{"compound": "HgPO3Br", "space_group": "P21", "method": "HSE", "calculated direct gap E_g^dir [eV]": 3.60}